First-principles data

HSE12 predicts that the (110) surface of Cu2HgGeS2Se2 (space group Fmm2) (8.4 Å film) has a calculated lowest direct band-gap energy E_dir of 0.444 eV.

HISS predicts that the rhodium niobium oxide RhNbO4 (space group P2/c) has a calculated lowest direct band-gap energy E_dir of 3.154 eV and a directionally averaged hole effective mass (harmonic mean) of 1.373 mₑ.

HSE06 gives PbClBr (110) (space group Pnma) (5.9 Å film) a calculated lowest direct band-gap energy E_dir of 4.438 eV.

vdW-DF-cx gives Cu2SiS2Se (010) (space group Imm2) (5.5 Å film) a calculated lowest direct band-gap energy E_dir of 0.756 eV.

TASK predicts that CaC4O4 (110) (space group I41/amd) (9.7 Å film) has a calculated lowest direct band-gap energy E_dir of 4.336 eV.

HSE06 gives the (11-20) surface of Ag6TeO6 (space group R-3) (5.1 Å film) a calculated lowest direct band-gap energy E_dir of 1.237 eV.

HISS predicts that Ag2SiSeTe2 (010) (space group Cmc21) (7.4 Å film) has a calculated lowest direct band-gap energy E_dir of 2.300 eV.

r²SCAN+SOC gives a (001)-oriented surface of gold indium telluride AuInTe2 (space group I-42m) (13.8 Å film) a calculated lowest direct band-gap energy E_dir of 1.620 eV.

MVS gives the (010) surface of LaO2 (space group C2/m) (8.2 Å film) a calculated lowest direct band-gap energy E_dir of 3.310 eV.

PBEsol predicts that CdHg2SeO6 (100) (space group P-1) (11.9 Å film) has a calculated lowest direct band-gap energy E_dir of 1.426 eV.

r²SCAN predicts that K2TiBr4I2 (space group C2/m) has a calculated lowest direct band-gap energy E_dir of 1.579 eV.

LDA predicts that the (001) surface of SrGeSe3 (space group C2/m) (4.7 Å film) has a calculated lowest direct band-gap energy E_dir of 2.075 eV.

rev-vdW-DF2 gives a freestanding sheet of tin platinum selenide SnPtSe4 (space group C2/m) (3 layers) a calculated lowest direct band-gap energy E_dir of 0.567 eV.

HSE06+D3(BJ) gives Zr2Sn3S5Se5 (space group Cm) a calculated lowest direct band-gap energy E_dir of 1.253 eV.

HSE06 gives a (110)-oriented surface of cadmium telluride CdTe (space group Pnma) (7.9 Å film) a calculated lowest direct band-gap energy E_dir of 2.157 eV. Measurements on bulk CdTe (zincblende, F-43m) find a band gap of 1.43 eV (298 K).

GW (G0W0 from r²SCAN) predicts that the (001) surface of ullmannite-type IrSbSe (space group P213) (6.2 Å film) has a calculated lowest direct band-gap energy E_dir of 1.014 eV.

HISS+SOC gives Cs3H2F (001) (space group Immm) (6.5 Å film) a calculated lowest direct band-gap energy E_dir of 3.433 eV.

HSE12s predicts that Ag2BiSbSe4 (110) (space group Imma) (14.3 Å film) has a calculated lowest direct band-gap energy E_dir of 1.226 eV.

r²SCAN predicts that the (010) surface of KNa2P (space group Pmmn) (9.6 Å film) has a calculated lowest direct band-gap energy E_dir of 0.742 eV.

r²SCAN gives Zn3SeTe2 (10-10) (space group P63mc) (10.9 Å film) a calculated lowest direct band-gap energy E_dir of 1.794 eV.

r²SCAN+D3(BJ) predicts that ordered In0.5Ga0.5As0.25Sb0.75 (11-20) (space group P3m1) (8.8 Å film) has a calculated lowest direct band-gap energy E_dir of 1.276 eV.

HSE12 predicts that the (010) surface of SrSnS2 (space group Pmn21) (11.8 Å film) has a calculated lowest direct band-gap energy E_dir of 1.128 eV.

HSE06 gives a (010)-oriented surface of rubidium gold oxide Rb4Au2O (space group C2/m) (10.8 Å film) a calculated lowest direct band-gap energy E_dir of 1.653 eV.

PBEsol predicts that a (010)-oriented surface of magnesium zinc oxide Mg2ZnO3 (space group Cmmm) (6.4 Å film) has a calculated lowest direct band-gap energy E_dir of 2.740 eV.

LDA gives Rb2PoCl6 (space group I4/m) a calculated lowest direct band-gap energy E_dir of 3.463 eV.

HSE06 gives the (100) surface of Sr2OPo (space group P4/nmm) (9.6 Å film) a calculated lowest direct band-gap energy E_dir of 1.906 eV.

HSE06 gives a (010)-oriented surface of barium magnesium sulfide BaMgS2 (space group Pmmn) (12.5 Å film) a calculated lowest direct band-gap energy E_dir of 3.033 eV.

r²SCAN+D3(BJ) predicts that ordered In0.4Al0.6P0.6As0.4 (space group Cm) has a calculated lowest direct band-gap energy E_dir of 1.987 eV.

HSE06 predicts that a (11-20)-oriented surface of bismuth gallium oxide BiGaO3 (space group R-3) (7.8 Å film) has a calculated lowest direct band-gap energy E_dir of 4.356 eV.

HSEsol predicts that a (11-20)-oriented surface of scandium indium sulfide ScInS2 (space group P63/mmc) (5.5 Å film) has a calculated lowest direct band-gap energy E_dir of 1.932 eV.

PBEsol predicts that a (100)-oriented surface of barium gallium aluminum telluride BaGaAlTe4 (space group P4/nbm) (12.6 Å film) has a calculated lowest direct band-gap energy E_dir of 1.289 eV.

LDA gives ScCuOS (11-20) (space group R-3m) (7.2 Å film) a calculated lowest direct band-gap energy E_dir of 1.070 eV.